{"formula": "tetragonal Ir3InAl2", "sg": "No. 123", "xc": "PET-MAD-S 1.6 (machine-learned potential)", "K0 [GPa]": 195}